{"compound": "Ni-In compound Ni5In3", "space_group": "Cmmm", "method": "PET-OMat-S (machine-learned potential)", "volume [Å³/atom]": 14}